Task: estimate the ωB97X-D3(BJ) result for gaseous GaH(PH3) (name: hydrido(phosphine)gallium).
Answer: zero-point energy 0.835 eV, lowest harmonic wavenumber 56 cm-1 and highest harmonic wavenumber 2501 cm-1

Task: estimate the ωB97X-D3(BJ) result for gaseous AlF(NH2)2⁺ (doublet, cation of: diamidofluoroaluminium).
Answer: zero-point energy 1.450 eV, lowest harmonic wavenumber 150 cm-1 and highest harmonic wavenumber 3671 cm-1